HfSnS4 (space group #164), +1.2% (0001) biaxial strain | PBE+D3(BJ) | strain component in the direction normal to (0001) -0.682 %
TiO2 (space group Fd-3m), -2.25% biaxial strain in the (110) plane | GGA-PBE (remark: doubtful) | directionally averaged hole effective mass (harmonic mean) 1.224 m₀ [measured: unstrained TiO2 (anatase, I41/amd): hole mass = 0.8 m_e (298 K)]
YW2CoO8 (space group P2) | r²SCAN | net magnetization 0.17 μB per atom
rock-salt TiC (space group Fm-3m) | optB86b-vdW (remark: without LO-TO splitting) | highest-frequency Γ mode without LO–TO splitting 526 cm-1
alpha-HFeO2, +1% (010) biaxial strain | GGA-PBE | net magnetization 0.00 μB per atom
Sc3NbN4 (space group #221), lattice parameters set to HfSc3N4 values | r²SCAN | lowest optical phonon frequency at Γ (imaginary shown as negative) 209.9 cm-1
FeAuNi2 (space group #51) | r2SCAN+rVV10 | average DOS within approximately ±0.2 eV of the Fermi level 0.677 states/eV per atom | spin polarization near EF -62.57 % | largest on-site spin moment 3.280 μ_B
ZrNbN2 (space group Pmm2) | PET-OMAD-S (machine-learned potential) | GH 156.7 GPa | Young's modulus (Voigt–Reuss–Hill average) 391.9 GPa | Poisson's ratio (Voigt–Reuss–Hill average) 0.251 | polycrystalline longitudinal sound velocity 7.778 km s⁻¹ | polycrystalline shear wave velocity 4.487 km s⁻¹ | θD^el 660.6 K